- zinc manganese selenide ZnMnSe<sub>2</sub> in P3m1, 300 K: r2SCAN meta-GGA lattice thermal conductivity along the a axis within a single 100 nm grain 5.7 W m-1 K-1, intragranular κ<sub>lat</sub> along the b axis (grain size 100 nm) 5.7 W m-1 K-1, κ<sub>L</sub> ∥ c (within one 100 nm grain) 5.0 W m-1 K-1
- zinc manganese fluoride ZnMnF<sub>6</sub> in R-3, 600 K: r²SCAN+U lattice thermal conductivity along the a axis within a single 100 nm grain 2.2 W m-1 K-1, intragranular κ<sub>lat</sub> along the b axis (grain size 100 nm) 2.2 W m-1 K-1, κ<sub>L</sub> ∥ c (within one 100 nm grain) 2.8 W m-1 K-1